Zr₃FeSi₃ (C2/m), gallium substitutional on silicon (next to 3 Fe), 1/18 substitution by r2SCAN -> N(E) within ~0.4 eV of E_F 0.492 states/eV per atom
Ta7V6 (R-3m) by HSE06 -> N(E) within ~0.4 eV of E_F 0.707 states/eV per atom